First-principles data

We ran HSE06 hybrid DFT on Ba2HfSe4 (space group I4/mmm) and found that its computed minimum direct band gap is 1.380 eV.